compound; case; functional; Wiberg bond order between the central Si and the leaving H; IAO partial charge of the central Si [e]; IAO charge on the leaving H [e]; WBI(Si–O, forming)
first transition state in the aqueous oxidation of the Si-H bond of SiH(SiH3)2-H (a cluster model of silicon) by H2O2; "2 further explicit waters, etchant at 1 mol/L, multistep oxidation; at this point: Si-O forms"; ωB97M-V/SMD//B3LYP-D4; 0.84; 0.31; -0.23; 0.19